First-principles data

Compound & Symmetry & System & Theory & Remark & Result \\
\hline
hydroxylated α-Al2O3(0001) surface (15.3 bridging OH nm⁻²) & - & reaction O-H* + MgCp2 → O-Mg(C5H5)* + CpH (first ligand exchange), surface cell area 1.37 nm² & RPBE//r2SCAN+rVV10 & r2SCAN+rVV10 missed its lab check on barriers; a higher saddle may lie on the way & E_a, largest rise from a local minimum to a saddle point 0.64 eV \\
ordered Hf0.5Zr0.5O2 & Pc, #7 & N–N complex (NO–NO), polar orthorhombic phase, Hf and Zr in alternate (001) planes, charge +1, spin 1/2, on the O site with 1 Hf and 2 Zr at a mean 2.11 Å and the O site with 1 Hf and 2 Zr at a mean 2.11 Å, about C1 symmetry, nucleus: N with 1 N at 1.36 Å, 2 Zr at 2.19 to 2.20 Å and 2 Hf at 2.34 to 2.90 Å, part of the defect, 1.36 Å from the atom with the most spin & PBEsol on HSE06 geometries & - & ¹⁴N Fermi contact hyperfine constant 2.60 MHz; ¹⁴N anisotropic hyperfine constant b (A∥ = a + 2b) 14.4 MHz; quadrupolar coupling constant C_Q for nitrogen-14 -3.20 MHz; local spin population from Voronoi analysis 0.293 electrons \\